First-principles data

| Formula | System | Functional | Remark | Result |
|---|---|---|---|---|
| complex between the products Hf(CH3O)3(HCOO) and CH3OH of the gas-phase Hf(CH3O)4 + HCOOH protolysis | singlet state | PW6B95-D3(BJ)//ωB97X-D3(BJ) | not checked against measurements | 298 K enthalpy referenced to the isolated reactants -96.7 kJ/mol |
| MgO | aluminum-titanium pair (Al_Mg–Ti_Mg), charge 0, spin 3/2, about C2v symmetry, nucleus: O with 6 Mg at 2.09 to 2.11 Å, 3.63 Å from the atom with the most spin, mean of 4 alike | r2SCAN on HSE06 geometries | in a test radical the isotropic part was over 25% off the all-electron value | a_iso(¹⁷O) -5.66 MHz; ¹⁷O anisotropic hfi parameter (A∥ − a)/2 -0.32 MHz |
| clean monoclinic HfO2(001) surface | surface Hf atom (bonded to 5 O, and to F of the adsorbate; 0.8 Å below the adsorbate-free surface's top heavy atom) beside intact adsorbed XeF2, at a coverage of 0.95/nm² | r2SCAN ΔSCF on r2SCAN+rVV10 geometries | its lab check passed, but had no case like this; the surface is metastable, as it has a lower form; its calibration, in a metal, may not carry over; at best metastable, as a reacted form is lower; less sure for a transition metal in a compound | Hf 4f7/2 core ionization energy (relative to the vacuum level of the surface with no adsorbate, calibrated using one experimental peak) 22.28 eV |
| Ge(100)-(2×1), with one Br on each dimer atom | etch step (*Ge)2GeBr2 + H2O(g) → (*Ge)GeBr2(OH) + *GeH (H2O breaking the Ge-Ge back bond; once the site has reacted with 1 Br2), 1.28 nm² cell | HSE06-D3(BJ)//r2SCAN+rVV10 with a ωB97M-V cluster correction | not checked against measurements; includes the strain of a crowded layer; one ligand starts as a bridge to another atom; other bonds change too | product energy relative to the separated reactants -0.62 eV |